{"compound": "Au₂Cr", "space_group": "I4/mmm, #139", "method": "HSE06", "net magnetic moment μ [μB per atom]": 0.00}
{"compound": "CrIr", "space_group": "P4/mmm", "method": "GGA-PBEsol", "net magnetic moment μ [μB per atom]": 0.00}